ordered Hf0.5Ti0.5SSe (Pm, monoclinic), 2D sheet, 1-layer; PBE+D3(BJ); cleavage energy Ecl 0.47 J/m²
Hf2CSn MAX phase, neutral Hf on the Sn site (HfSn), 32-atom simulation cell; r²SCAN+rVV10; average DOS within approximately ±0.4 eV of the Fermi level 0.403 states/eV per atom